r2SCAN + T-matrix and Boltzmann transport gives C on Al's site in AlSb in F-43m (charge +1, no free-carrier scattering, 1e20 defects/cm³) (remark: this method missed its lab check on dopants that give free carriers; the defect's scattering is probably a little low) a LTC at 300 K with the defect modelled solely by changes in interatomic force constants of 31.7 W m-1 K-1. rev-vdW-DF2 predicts that the band of the Si-Si stretch of SiH2 bonded to Cl and Si (mixed with the motion of the slab's own bonds; one mode per cell) at the reacting site after the step SiH2Cl2(g) → SiH2Cl* + Cl* (at the two atoms of one dimer (bare Si and bare Si)) on Si(001)-(2×1) slab with the remaining surface sites passivated by hydrogen (2.4 nm² cell) (remark: the product may have lower forms) has a harmonic frequency of 450 cm^-1. DD-r2SCAN predicts that S_O in IGZO in P2/m (with its cations ordered, on the O site with 1 Ga + 3 In neighbours at a mean 2.15 Å, net spin 1 μB at charge +5 and 0 μB at charge +4, in a metastable form at charge +4) (remark: it has rearranged away from the named sites; one charge is never the lowest (negative U); an unsure charge correction; from an extrapolated curve; such barriers missed their lab check, and real ones can be far lower) has a classical electron-capture energy barrier from the crossing of the configuration-coordinate curves, initial charge +5 of 0.29 eV. DFT (r2SCAN) predicts that the (10-10) IDB* in aluminum nitride in P63mc (under 2% compressive biaxial strain in the plane) (remark: not checked against measurements) has a fault energy per unit area of 309 mJ/m². rev-vdW-DF2 on r2SCAN+rVV10 geometries gives one HF molecule in amorphous hydrogenated carbon (a-C:H) containing 36 at.% hydrogen (C96H54 model) (at one cell's bottleneck, in a ring of 21 C atoms, centred 1.37 Å from the nearest atom of the undisturbed glass, closest contact H to H 1.56 Å) (remark: not checked against measurements; the glass is a bond-switching model) a permeation activation energy E_P (maximum along the most favorable pathway through the glass, measured from the free gas) of 0.65 eV and an activation energy for diffusion, from the most stable site to the top of the easiest path through the glass of 1.22 eV. r2SCAN+rVV10 gives the reaction N-[C6H12BO2]* + MoO2Cl2 → N-MoOCl2(O[C6H12BO2])* at a full inhibitor layer of pinacolborane (bound by HBpin + H* → BC6H12O2* + H2; 1.7 per nm²), less one molecule per cell, on amorphous Si3N4 with 4.3 NH2 and 4.3 NH per 100 Å² of surface (1.16 nm² cell) (remark: not checked against measurements; its edge-sharing tetrahedra may be unusually reactive; one patch of a glass that a learned potential made; the slab has a lower form) a ΔE‡ relative to the separated reactants of 0.71 eV, a reaction barrier from the adsorbed state of 2.18 eV and a ΔE, separated reactants → adsorbed products of -1.15 eV. CCSD(T)//ωB97X-D3(BJ) gives the reaction SiFBr2I(g) + e⁻ → SiBr2I⁺(g) + F(g) + 2e⁻ (remark: not checked against measurements) a thermodynamic energy threshold E_thr at 0 K of 13.79 eV. DFT-PBEsol gives wz-AlN:Ca,Si with 8.33% Ca and 8.33% Si as percentages of all cation sites ((0001) film at -2% biaxial strain, one quasi-random Al40Ca4Si4N48 cell) (remark: not checked against measurements) a static dielectric constant perpendicular to c at fixed strain of 8.63 and a c-axis static dielectric constant, strain-clamped of 10.33. harmonic transition-state theory on rev-vdW-DF2 gives the reaction AlH3I* → AlH3* + I* on Al-terminated Al3Ta(110) (remark: this method missed its lab check on barriers) a base-10 logarithm of the forward reaction rate constant in s⁻¹ at 200 °C of 11.7, a base-10 logarithm of the forward reaction rate constant in s⁻¹ at 300 °C of 11.9, a base-10 logarithm of the forward reaction rate constant in s⁻¹ at 400 °C of 12.1 and a common logarithm of the rate constant of the back reaction in s⁻¹ per site, at 300 °C and unit coverages of 10.9. transition-state theory on optB88-vdW//r2SCAN+rVV10 gives the reaction O-H* + Ru(EtCp)(dmpd) → O-Ru(EtCp)* + Hdmpd (Ru(EtCp)(dmpd) = (2,4-dimethylpentadienyl)(ethylcyclopentadienyl)ruthenium) at a full inhibitor layer of bis(dimethylamino)dimethylsilane (bound by SiMe2(NMe2)2 + H* → SiC4H12N* + C2H7N; 0.7 per nm²) on methylated a-SiO2 slab modeling SiOCH, bearing 2.8 Si-CH3 groups and 1.4 OH groups per nm² (1.45 nm² cell, gas at 10 Pa) (remark: not checked against measurements; from a constrained structure, not a true saddle; one patch of a glass that a learned potential made; the slab may have a lower form; the top may be a constrained point on the way into the layer; with estimated vibrations) an Arrhenius activation energy for reaction from the adsorbed state (250 °C) of 1.70 eV, a log10 k_fwd (k_fwd in s⁻¹, adsorbed reactant) at 250 °C of -2.7, a lg(k_rev/s⁻¹), T = 250 °C of 4.7 and a log10 of the reaction probability at 250 °C of -14.5. scalar-relativistic r2SCAN gives a single gas-phase pair of neutral Si and W atoms (lowest electronic state found, spin-unrestricted) (remark: spin-contaminated, so the true ground state's may differ) an excess of α over β electrons at an interatomic distance of 0.45 Å of 0.00. transition-state theory on optB88-vdW//r2SCAN+rVV10 predicts that MoO2Cl2 adsorbed on a full inhibitor layer of butanethiol (bound by BuSH + OH* → C4H9S* + H2O; 3.0 per nm²), less one molecule per cell, on hydroxylated monoclinic ZrO2(-111), with 4.5 bridging OH per nm² (1.33 nm² cell, gas at 10 Pa) (remark: not checked against measurements; with estimated vibrations) has a log10 of the equilibrium fractional coverage of the molecular (non-dissociated) precursor state at 400 °C, ignoring its reactions of 0.0. a collision-limit estimate on ωB97M(2)//PBE0-D3(BJ) predicts that the gas-phase reaction AlH2Cl → AlHCl + H (remark: not checked against measurements) has a log10 of an upper bound on the high-pressure rate constant in s⁻¹ at 200 °C of -22.1, a log10 of an upper bound on the high-pressure rate constant in s⁻¹ at 300 °C of -15.3 and a log10 of an upper bound on the high-pressure rate constant in s⁻¹ at 400 °C of -10.5. RPBE//rev-vdW-DF2 predicts that the dissociation of adsorbed CH3CH2NHCH3 into adsorbed CH3CHNHCH3 and H on the Ni/Si-terminated NiSi(111) surface (remark: not checked against measurements) has a surface reaction energy ΔE, each adsorbate in its own cell of -0.21 eV. HSE06 on r2SCAN+rVV10 geometries gives Pca2₁ ZrO2 with 3.12% Mg on cation sites, compensated by vacancies on 1.56% of O sites ((111) film at +1% biaxial strain, one quasi-random Zr31MgO63 cell, lowest unconstrained path found for polarization reversal in 32 formula units) a calculated bandgap (at the transition state) of 5.49 eV. transition-state theory with Eckart tunneling on PBE0-D3(BJ)//ωB97X-D3(BJ) predicts that the gas-phase abstraction Pt(CH3)2(CO)2 + H → Pt(CH2)(CH3)(CO)2 + H2 (remark: not checked against measurements) has a common logarithm of the high-pressure limiting rate coefficient in cm³ molecule⁻¹ s⁻¹ at 100 °C of -12.9, a common logarithm of the high-pressure limiting rate coefficient in cm³ molecule⁻¹ s⁻¹ at 200 °C of -12.5, a common logarithm of the high-pressure limiting rate coefficient in cm³ molecule⁻¹ s⁻¹ at 300 °C of -12.2 and a common logarithm of the high-pressure limiting rate coefficient in cm³ molecule⁻¹ s⁻¹ at 400 °C of -11.9.